byströmite (magnesium antimonate)
functional: r2SCAN meta-GGA
density-of-states mass of the electrons: 0.31 mₑ
electron mass in the lightest direction: 0.29 mₑ
electron mass in the heaviest direction: 0.33 mₑ
electrons' distance to the next band at their edge: 2.17 eV
density-of-states mass of the holes: 1.57 mₑ
hole mass in the lightest direction: 1.51 mₑ

cesium niobium selenide CsNb9Se18 (C2/m)
functional: r2SCAN meta-GGA
energy of formation: -1.00 eV per atom

thortveitite-type cadmium pyrovanadate
functional: r2SCAN meta-GGA
remark: without LO-TO splitting
top optical phonon: 930 cm⁻¹

NaSbTe2 (R-3m)
functional: r2SCAN+rVV10
energy of formation: -0.54 eV per atom

thorium arsenide Th3As4 (I-43d), temperature: 600, bands: hse06, carriers: electrons, doping: 19
functional: AMSET without the carriers' screening of phonons (r2SCAN's bands fitted to HSE06's, with spin-orbit coupling)
mobility of electrons at 600 K by AMSET along the second-best axis: 106 cm²/(V s)
share of polar phonons in the pure crystal's scattering of electrons at 600 K: 97 %
rate at which polar phonons scatter electrons in the pure crystal at 600 K: 47.7 per ps
conductivity with 10¹⁹ electrons per cm³ at 600 K by AMSET: 156 S/cm
Seebeck coefficient with 10¹⁹ electrons per cm³ at 600 K by AMSET: -287 μV/K

KSnSb (P3m1)
functional: r2SCAN+rVV10
net moment: 0.00 μB per atom

bismuth telluride Bi8Te3 (R-3m)
functional: rev-vdW-DF2
net moment: 0.00 μB per atom

yttrium selenide Y6Se5 (C2/m)
functional: GGA-PBEsol
density: 5.75 g/cm³
states at Fermi level: 0.48 per eV per atom

InAlSiS4 (Fdd2)
functional: r2SCAN with independent particles and HSE06's gap
electronic permittivity by independent particles: 5.27
Abbe number: 14.1
spread of the onset of absorption between polarisations: 0.55 eV
limiting solar efficiency of a film 500 nm thick: 2.4 %
absorption coefficient at 589 nm: 0.00 per μm

scandium gold germanide ScAuGe (P6_3mc), wavelength: 633, thickness: 10
functional: PBEsol, for the best-conducting or the mean polarisation
remark: above a zero of ε1 at 0.27 eV that is too damped to count
energy of the lowest plasmon for the best-conducting or the mean polarisation: 14.00 eV

WTa2CN2 (P3m1)
functional: r2SCAN meta-GGA
energy of formation: -0.89 eV per atom

titanyl fluoride (P1)
functional: r2SCAN meta-GGA
density: 3.04 g/cm³
cohesive energy: 5.85 eV/atom
measured: TiOF2 (cubic, Pm-3m): density 3.09 g/cm³ (X-ray diffraction)